Mn2Co3Al (space group Cmmm, #65) | r2SCAN meta-GGA | net magnetization 1.34 μB/atom
Ti8W2Os (space group C2/m, #12) | r2SCAN meta-GGA (remark: the magnetic order is undecided) | net magnetization 0.00 μB/atom
TaV2C2 (space group R-3m) | DFT-LDA | net magnetization 0.00 μB/atom
In2Ga4O9 (space group P-1) | r2SCAN+rVV10 | net magnetization 0.00 μB/atom
RuGe63 (space group P-43m, #215) | r2SCAN meta-GGA | net magnetization 0.00 μB/atom
MgHg4O5 (space group P3m1, #156) | r2SCAN+rVV10 (remark: the magnetic order is undecided) | net magnetization 0.01 μB/atom
Zr6GaTe2 (space group P-62m) | r2SCAN meta-GGA | net magnetization 0.00 μB/atom
YSbSe3 (space group P21/m, #11) | r2SCAN meta-GGA | net magnetization 0.00 μB/atom
Sc2BC2 (space group I4/mmm, #139) | r2SCAN meta-GGA | net magnetization 0.00 μB/atom
Cd8Si8Sb15P (space group C2) | HSEsol | net magnetization 0.00 μB/atom
Rb4B9S9 (space group P-1) | r2SCAN meta-GGA | net magnetization 0.00 μB/atom
Ba2PdSi (space group R3m) | r2SCAN+rVV10 | net magnetization 0.00 μB/atom